Simulation summary

| Formula | Symmetry | System | Functional | Density of states within about 0.2 eV of the Fermi level [states/eV per atom] |
|---|---|---|---|---|
| PtPdSi₂ | P2₁/m, #11 | biaxial ε_∥ = -1%, (100) plane | SCAN | 0.235 |